When ScSb₃Se₆ in P2₁/m is calculated with G0W0 with spin-orbit coupling, the calculated band gap is 0.89 eV.
We ran r²SCAN+U on BaEr₂CoO₅ in Immm (remark: 4f levels left out) and found that its calculated band gap is 2.42 eV.